Computed values

## ordered V3Al0.5Ga0.5 (#200)
WC results
remark: doubtful: it includes the strain energy of another functional's geometry
energy of formation: -0.16 eV per atom

## Al2CuNiPt2Ti2 (#115), at 5 GPa
DFT (PBEsol) results
lattice constant a: 4.255 Å
lattice constant c: 6.002 Å
density: 10.12 g/cm³
mean distance to the nearest neighbour: 2.595 Å
shortest distance from Ti to its first shell of neighbours: 2.587 Å
longest distance from Ti to its first shell of neighbours: 2.621 Å

## AgCuLa2 (#160)
r²SCAN+rVV10 results
volume: 28.9 Å³ per atom

## Au2Ir2Ni (#166), on the lattice of Ir2Cu2Ni
PET-OMat-S (machine-learned potential) results
remark: without LO-TO splitting
top optical phonon: 340 cm⁻¹

## WZnAl2 (I-4m2)
LAK results
density of states within about 0.2 eV of the Fermi level: 0.124 states/eV per atom

## barium bromide iodide (#62)
rev-vdW-DF2 results
volume: 38.1 Å³ per atom

## PdAuIn2 (P4/mmm)
r2SCAN meta-GGA results
lowest optical phonon at the zone centre (negative if imaginary): 51.89 cm⁻¹

## GeLa2Rh3 (#166)
r2SCAN meta-GGA results
density: 9.618 g/cm³
mean distance to the nearest neighbour: 2.710 Å
lattice constant a: 5.726 Å
mean distance from the La site to its 16 nearest neighbours: 3.239 Å

## In4NAs2P (P3m1)
DFT-LDA results
volume: 23.6 Å³ per atom

## hexagonal diamond Si (P63/mmc), +0.5% uniaxial strain along [0001]
HSE12 results
lowest optical phonon at the zone centre (negative if imaginary): 114.0 cm⁻¹

## chalcopyrite CGSe
r2SCAN meta-GGA results
elastic constant C44: 43.90 GPa
Poisson's ratio (Hill average): 0.299
longitudinal speed of sound in a polycrystal: 4.517 km/s
transverse speed of sound in a polycrystal: 2.418 km/s
elastic Debye temperature: 287.7 K
experiment: Debye temperature = 280 K (chalcopyrite)

## AlMg2NO2 (#36)
r2SCAN meta-GGA results
lowest optical phonon at the zone centre (negative if imaginary): 185.9 cm⁻¹
mean electronic relative permittivity: 3.293
long-wavelength refractive index (mean over directions): 1.815

## Sc2HfS4 (Cmmm)
HSE12s results
density of states within about 0.2 eV of the Fermi level: 0.327 states/eV per atom

## FeLaO6Sr2 (#225)
HSEsol results
remark: not the ground state; without LO-TO splitting
top optical phonon: 782 cm⁻¹

## ordered Ge0.2Si0.8 (#119), at 1 GPa
HSE06 hybrid DFT results
volume: 20.4 Å³ per atom

## BrCl5Rb2Te (#8)
r²SCAN+D3(BJ)-ATM results
remark: doubtful: it includes the strain energy of another functional's geometry
energy of formation: -1.51 eV per atom